Simulation summary

Within r2SCAN+U, KFeTc₂O₈ (C2/m) is found to have a colour CIELAB (L*) of 39, a colour CIELAB (a*) of -2, a colour CIELAB (b*) of -9 and a colour CIELAB (C*) of 9.
BaIn₃Sn₂ (C2/m) was studied in r2SCAN meta-GGA, where its colour CIELAB (L*) equals 83, its colour CIELAB (a*) equals 0.00, its colour CIELAB (b*) equals 1 and its colour CIELAB (C*) equals 1.
Ca₄CuZn₃ (Pmm2) was studied in r2SCAN meta-GGA, where its colour CIELAB (L*) equals 87, its colour CIELAB (a*) equals -2, its colour CIELAB (b*) equals 5 and its colour CIELAB (C*) equals 5.
Within r2SCAN+rVV10, BiSbP (P1̄) is found to have a colour CIELAB (L*) of 82, a colour CIELAB (a*) of -2, a colour CIELAB (b*) of -1 and a colour CIELAB (C*) of 2.
Within r2SCAN+rVV10, InSb₂Te (P4/mmm) is found to have a colour CIELAB (L*) of 87, a colour CIELAB (a*) of 4, a colour CIELAB (b*) of -2 and a colour CIELAB (C*) of 4.
Within r2SCAN meta-GGA, Ca₃LaIr₈ (P3m1) is found to have a colour CIELAB (L*) of 83, a colour CIELAB (a*) of 0.00, a colour CIELAB (b*) of 3 and a colour CIELAB (C*) of 3.
Within r2SCAN meta-GGA, Y3Ni2Sn7 (Cmmm) is found to have a colour CIELAB (L*) of 80, a colour CIELAB (a*) of 1, a colour CIELAB (b*) of -1 and a colour CIELAB (C*) of 2.
LaNi2As2 (P4/nmm) was studied in r2SCAN meta-GGA, where its colour CIELAB (L*) equals 73, its colour CIELAB (a*) equals -2, its colour CIELAB (b*) equals 1 and its colour CIELAB (C*) equals 2.